[r²SCAN+SOC] CoNb3 (space group Pm-3n), neutral missing cobalt atom, 32-atom supercell: mean density of states in a window of roughly ±0.4 eV centred on EF = 1.002 states/eV per atom